Simulation summary

InGaZnO4 (space group P2/m), Al on Ga's site next to Si on Ga's site, Ga and Zn ordered in rows, charge +1, C1 but nearly Cs symmetry / PBEsol at r2SCAN's lattice / average distance between the defect Si atom and 4 neighboring O atoms: 1.672 Å / average distance between the defect Al atom and 4 neighboring O atoms: 1.803 Å
monoclinic HfO2 (space group P2_1/c, no. 14), substitutional aluminum on the hafnium site complexed with substitutional silicon on the hafnium site, C1-symmetric defect with net charge -1 / PBEsol at r2SCAN's lattice / average distance between the defect Si atom and 4 neighboring O atoms: 1.674 Å